DFT (r2SCAN) predicts that Rb6Ag2O (space group P63mc) has a ρλ along the worst axis of 69.2 ×10⁻¹⁶ Ω m².
DFT (r2SCAN) predicts that Sc4IrPd2Zn (space group R-3m) has a formation energy per atom of -0.85 eV per atom.
DFT (r2SCAN) gives YMg2ZrAu4 (space group P4/mmm) a number of electrons in occupied 4d states per Y atom of 2.5, an EF-referenced center of mass of the occupied Y 4d partial DOS of -2.64 eV, a number of electrons in occupied 4d states per Zr atom of 3.4, an EF-referenced center of mass of the occupied Zr 4d partial DOS of -2.55 eV, a number of electrons in occupied 5d states per Au atom of 9.6 and an EF-referenced center of mass of the occupied Au 5d partial DOS of -5.04 eV.
r2SCAN+U predicts that nickel metaborate (space group C2/c) has a magnetic moment per atom of 0.00 Bohr magnetons per atom.
r2SCAN+U gives CsNa2MnO4 (space group I-42m) a first-neighbor distance r(Mn–O) of 1.70 Å, a first-neighbor distance r(Na–O) of 2.37 Å and a first-neighbor distance r(Cs–O) of 2.94 Å.
DFT (r2SCAN) gives Sc2Pt4GeSi (space group Amm2) an electric field gradient Vzz at Ge of -3.95 ×10²¹ V/m², an EFG asymmetry (Ge) of 0.94, an absolute value of eQV_zz/h at the germanium nucleus of 18.7 MHz, a highest pure quadrupole resonance frequency of germanium of 2.88 MHz, an electric field gradient Vzz at Si of -1.59 ×10²¹ V/m² and an EFG asymmetry (Si) of 0.27.
DFT (r2SCAN) predicts that Hf3CoSi3 (space group C2/m) has a log-log slope of magnetic moment versus volume of 2.95 and a bulk modulus (K) of 168 GPa.
r2SCAN+U predicts that Cu8Fe2O5(PO4)4 (space group C2/m) has a ΔE_hull of 16 meV atom⁻¹ and a calculated density of 4.31 g/cm3.
r2SCAN+rVV10 predicts that CuH8C10O4F6 (space group P-1) has a theoretical smallest valence-to-conduction band separation at the same k-point of 2.10 eV.
DFT (r2SCAN) predicts that Ti4FeSi (space group P4/mcc) has an electric field gradient Vzz at Si of 3.76 ×10²¹ V/m² and an EFG asymmetry (Si) of 0.00.
DFT (r2SCAN) gives SrLa3Al8 (space group P3m1) a bulk modulus K of 65 GPa.
DFT (r2SCAN) predicts that Mg2Ta2Ir3 (space group R-3m) has a density of states at the Fermi energy including spin-orbit interaction of 0.32 per eV per atom and a cohesion energy calculated with SO coupling of 5.94 eV per atom.